First-principles data

RbCd2AsTe (space group I-4m2)
functional: PBE+D3(BJ)
remark: doubtful: it includes the strain energy of another functional's geometry
enthalpy of formation: -0.23 eV per atom

Si3N2O3 (space group Cmc21)
functional: PBE+D3
remark: doubtful: it includes the strain energy of another functional's geometry
enthalpy of formation: -1.69 eV per atom

MgZn3O4 (space group Cm)
functional: PBEsol
enthalpy of formation: -1.78 eV per atom

GeO2 (space group C2221)
functional: MACE-MPA-0 (machine-learned potential)
enthalpy of formation: -1.77 eV per atom
expt.: GeO2 (phase not stated): formation enthalpy -560.8 kJ/mol

ZrAgGe (space group I4/mmm)
functional: PBEsol
enthalpy of formation: -0.56 eV per atom

VWN2 (space group Imm2)
functional: PET-OMat-S (machine-learned potential)
enthalpy of formation: -0.82 eV per atom

CoAg (space group P-6m2)
functional: revTPSS
remark: doubtful: it includes the strain energy of another functional's geometry
enthalpy of formation: 0.43 eV per atom

Mg5CdO6 (space group Cm)
functional: LDA
remark: doubtful: it includes the strain energy of another functional's geometry
enthalpy of formation: -2.72 eV per atom

BaSrTi2O6 (space group Amm2)
functional: RPBE
enthalpy of formation: -2.93 eV per atom

TiMoRu3Co3 (space group Pm)
functional: r²SCAN
enthalpy of formation: -0.04 eV per atom

wurtzite SiC, starting prototype: wurtzite
functional: PET-OMAD-S (machine-learned potential)
enthalpy of formation: -0.27 eV per atom
expt.: SiC (β, cubic, F-43m): formation enthalpy -65.3 kJ/mol (298 K)

Li4ClI3 (space group P3m1)
functional: PBE+D3(BJ)
enthalpy of formation: -1.54 eV per atom

PtNi3Ge2Si2 (space group Pm)
functional: PBEsol
enthalpy of formation: -0.51 eV per atom

Ge2VSbTe5 (space group P3m1)
functional: LDA
remark: doubtful: it includes the strain energy of another functional's geometry
enthalpy of formation: -0.05 eV per atom

LaAgW2O8 (space group C2/m)
functional: SCAN
remark: doubtful: it includes the strain energy of another functional's geometry
enthalpy of formation: -2.46 eV per atom

Si4Ge3C (space group P-43m)
functional: SCAN
enthalpy of formation: 0.22 eV per atom